Simulation summary

Within LAK on r2SCAN geometries, an O atom (bonded to 2 In, 1 Ga and 1 Zn; 2.74 Å from the defect) at an O vacancy holding two H (charge 0; as two H on metals; the missing O was bonded to 2 In, 1 Ga and 1 Zn; nearest metals In at 2.0 Å, Ga at 2.3 Å, In at 2.5 Å, Zn at 2.5 Å and Zn at 3.4 Å) in a-InGaZnO₄ at a low density of 4.75 g/cm³ (remark: such values missed their lab check; a learned potential made the glass) is found to have a ¹⁷O NMR quadrupolar coupling parameter C_Q of 2.44 MHz.